Simulation summary

Sc2Se (space group P-3m1) by r²SCAN+rVV10 => mean atomic volume 22.6 Å³ per atom
SrZrTi2O7 (space group C2), lattice fixed to that of CaZrTi2O7 by r²SCAN-L (remark: doubtful) => electron effective mass 2.48 m_0
MgV2ZrO6 (space group R3), ferromagnetic (10-10) sheets with alternating magnetization by PBEsol => density of electronic states g(E) within roughly 0.4 eV on either side of the Fermi level 0.536 states/eV per atom, highest spin magnetic moment among all atomic sites 1.609 μB, energy difference E − E_FM (reference initialized as FM) 30.91 meV per V atom
Pb7S3SeTe3 (space group R3m), (10-10) biaxial strain, ε = -4.5% by HSE06 => computed VBM–CBM gap 0.32 eV